formula, case, functional, Rh-Cl distance (bond that the reaction breaks) [Å], Rh-Cl Mayer bond order (bond that the reaction breaks), Si-H distance (bond that the reaction breaks) [Å], Si-H Mayer bond order (bond that the reaction breaks), Rh-H distance (bond that the reaction forms) [Å], Rh-H Mayer bond order (bond that the reaction forms)
transition state for the gas-phase ligand-exchange reaction RhCl(PF3)2 + SiH(CH3)3 → RhH(PF3)2 + SiCl(CH3)3, reaction step 2 of 2 on the singlet potential energy surface, ωB97X-D3(BJ), 2.35, 0.57, 3.03, 0.02, 1.61, 0.79